Crystal, Symmetry, System, Functional, Remark, Result, expt.
Ca2Pb2TeS3, #139, -, MS0, -, formation energy per atom -1.3 eV atom⁻¹, -
K5CoSeO2, P4/mmm, "Sb substituting for Se, 1 in 4", GAM, doubtful: it includes the strain energy of another functional's geometry, substitution energy 2.0 eV, -
1T-SiTe2, -, "Au substituting for Si (Au_Si), x_Au = 11.1%", rVV10, -, a-axis lattice constant 3.863 angstrom; unit cell dimension c 6.629 angstrom; average nearest-neighbor distance at the 6-coordinate dopant site 2.821 angstrom; lattice volume change on a per-atom basis -0.334 %, -
NaCl-type ScP, -, -, hybrid DFT (HSE06), -, calculated E_gap 0.0 eV, band gap = 1.1 eV (p to d gap)